First-principles data

bare CoSi2(111), ending in a Si-Co-Si trilayer, surface Co atom (bonded to 7 Si, and to N of the adsorbate; 1.3 Å below the adsorbate-free surface's top heavy atom) beside intact adsorbed NO, coverage 0.91 per nm² / r2SCAN+rVV10 / shortest Co-Si bond distance: 2.17 angstrom / maximum Co–Si bond length: 2.43 angstrom / d(Co–N_ads): 1.93 angstrom